Computed values

crystal & space group & case & theory & remark & result & experiment \\
\hline
rock salt MnS & - & - & PET-OMat-S (machine-learned potential) & not the ground state & enthalpy of formation -0.53 eV atom⁻¹ & formation enthalpy = -213.8 kJ/mol, or -1.108 eV/atom (alabandite, 298.15 K) \\
Cu & I4/mmm & - & PBEsol & - & lattice constant a 2.920 Å; c 2.696 Å; density 9.181 g cm⁻³; ⟨d$_{NN}$⟩ 2.466 Å & Cu (phase not stated): density = 8.96 g/cm³ (cubic) \\
Li$_{2}$H$_{2}$OS & Pm & - & vdW-DF-cx & - & CBM effective mass 0.53 m_0 & - \\
FeNiSi2O6 & R-3 & +2% biaxial strain in the (0001) plane & PBE & - & average DOS within approximately ±0.2 eV of the Fermi level 0.493 states/eV per atom; spin polarization P close to the Fermi level -100 %; largest single-site spin moment (m$_{max}$) 3.724 μB; E(ε) − E(0) 6.972 meV per atom; half-trace of the in-plane stress tensor (compression negative) 5.262 GPa & - \\
Y3Sc2InN6 & P3m1 & - & WC & - & hole effective mass (harmonic mean over directions) 0.428 m_0 & - \\
NbTiAl$_{10}$ & P312 & - & PET-OMat-S (machine-learned potential) & - & bulk modulus K 97 GPa & - \\
TaVN & P4/nmm & - & PET-OMAD-S (machine-learned potential) & - & polycrystalline shear modulus in the Voigt-Reuss-Hill approximation 153.8 GPa; Young's modulus (Voigt–Reuss–Hill average) 387.6 GPa; elastic constant C$_{11}$ 473.7 GPa; elastic constant C$_{12}$ 235.3 GPa; elastic constant C$_{13}$ 140.5 GPa; elastic constant C$_{33}$ 452.8 GPa & - \\
Sn$_{2}$AlBiO$_{6}$ & Fm$\bar{3}$m & - & SevenNet-l3i5 (machine-learned potential) & - & lowest Γ-point phonon frequency excluding acoustic modes (imaginary reported as negative) -219.6 1/cm & - \\
Pb2AlNbO6 & P4/mmm & - & MACE-MPA-0 (machine-learned potential) & - & polycrystalline shear modulus in the Voigt-Reuss-Hill approximation 91.24 GPa; Young's modulus (Voigt–Reuss–Hill average) 231.4 GPa; elastic constant C$_{11}$ 293.7 GPa; elastic constant C$_{12}$ 104.6 GPa; elastic constant C$_{13}$ 113.7 GPa; elastic constant C$_{33}$ 247.8 GPa & - \\
Pb$_{2}$ZrTiO$_{6}$ & P4mm & - & LDA+U & doubtful: it relaxed to a cell whose proportions differ from the given one's by over 8% & volume per atom 13.1 Å³ per atom & - \\
α-Nb$_{2}$C & Pnma & -0.8% [010] uniaxial strain & PBEsol & - & longest center-to-vertex distance in the Nb coordination polyhedron 2.222 Å; average strain perpendicular to the loading direction 0.187 % & - \\
HfZrWN$_{3}$ & P3m1 & - & PBEsol & - & enthalpy of formation -1.33 eV atom⁻¹ & - \\
ordered In$_{0.5}$Ga$_{0.5}$ & C2/m & - & PBE & - & enthalpy of formation 0.04 eV atom⁻¹ & - \\
SnFeGe & Ima2 & spins antiparallel between neighbouring (001) planes & LDA & - & volume per atom 15.6 Å³ per atom & - \\
BiNbBr$_{8}$ & C2/m & biaxial ε$_{∥}$ = -0.75%, (001) plane & PBE+D3(BJ) & - & computed band-gap energy 0.42 eV & - \\
Hf4NiAs & P4/mcc & - & PBE & - & lattice constant a 6.477 Å; c 5.347 Å & - \\
Ta$_{3}$VN$_{4}$O$_{4}$ & Cm & - & rSCAN & doubtful: it includes the strain energy of another functional's geometry & enthalpy of formation -1.99 eV atom⁻¹ & - \\
Sn$_{2}$ScTaO$_{6}$ & P4/mmm & - & SevenNet-l3i5 (machine-learned potential) & without LO-TO splitting & highest-frequency Γ mode without LO–TO splitting 740 1/cm & - \\
Cu$_{2}$GaAlO$_{4}$ & P$\bar{3}$m1 & - & PBEsol & - & bulk modulus K 174 GPa & - \\
ordered TiSi$_{0.5}$Ge$_{0.5}$ & C2/m & - & MACE-MPA-0 (machine-learned potential) & - & volume per atom 15.3 Å³ per atom & - \\
ordered Sc$_{0.5}$In$_{0.5}$N & C2/m & - & LDA & doubtful: it includes the strain energy of another functional's geometry & enthalpy of formation -1.16 eV atom⁻¹ & - \\
Rb$_{2}$CaH$_{2}$Cl$_{2}$ & P4/mmm & - & PBE+D3(BJ) & doubtful: the cell is unstable against strain in DFT & elastic constant C$_{11}$ 41.41 GPa; elastic constant C$_{12}$ 17.39 GPa; elastic constant C$_{13}$ -0.47 GPa; elastic constant C$_{33}$ 11.76 GPa; elastic constant C$_{44}$ -5.96 GPa & - \\
rutile SnO2 & P42/mnm & - & PBE & - & lattice constant a 4.832 Å; c 3.243 Å; density 6.611 g cm⁻³; ⟨d$_{NN}$⟩ 2.092 Å; shortest interatomic distance involving Sn 2.092 Å & a = 4.74 Å, density = 6.95 g/cm³ (298 K) \\
HfWO$_{4}$ & P4/mmm & - & SevenNet-l3i5 (machine-learned potential) & without LO-TO splitting & highest-frequency Γ mode without LO–TO splitting 664 1/cm & - \\
Pb2Sc2Se5 & P-3m1 & - & LDA & without LO-TO splitting & highest-frequency Γ mode without LO–TO splitting 263 1/cm & - \\
L12 AuCu$_{3}$ & Pm$\bar{3}$m & - & EAM (force field) & - & polycrystalline shear modulus in the Voigt-Reuss-Hill approximation 24.35 GPa; Young's modulus (Voigt–Reuss–Hill average) 67.80 GPa; elastic constant C$_{11}$ 116.3 GPa; elastic constant C$_{12}$ 98.69 GPa; elastic constant C$_{44}$ 46.64 GPa & C11 = 190.7 GPa (single crystal), C12 = 135 GPa (L1_2, single crystal, 298 K), C44 = 66.3 GPa (single crystal); AuCu3 (fcc, Fm-3m): Young's modulus = 114.74 GPa (polycrystal) \\
ordered Sn$_{0.5}$Ge$_{0.5}$S & - & 2D form, ε$_{yy}$ = +1.5%, other strain components zero, y in-plane and ⊥ shortest lattice vector & HSE06@PBE & - & E$_{vac}$ − E$_{VBM}$ 5.17 eV & - \\
ordered In$_{1.5}$Ga$_{0.5}$S$_{3}$ & R3 & (0001) biaxial strain, ε$_{∥}$ = +3%, ε$_{⊥}$ = 0 & HSEsol & - & computed band-gap energy 0.76 eV & - \\
ordered ZnS$_{0.75}$Te$_{0.25}$ & Cm & P = 8 GPa & MACE-MPA-0 (machine-learned potential) & - & volume per atom 20.2 Å³ per atom & - \\
Cu2FeSnSe4 & I-42m & +1.5% biaxial strain in the (001) plane & r2SCAN & - & average DOS within approximately ±0.4 eV of the Fermi level 0.256 states/eV per atom; largest single-site spin moment (m$_{max}$) 3.191 μB & - \\
DyNi2Si2 & I4/mmm & - & PBEsol & - & largest single-site spin moment (m$_{max}$) 4.797 μB & - \\
Nb$_{3}$Co$_{3}$SnGeSi$_{2}$ & Pm & - & PBEsol & - & average first-shell bond length around the Nb site 2.764 Å & - \\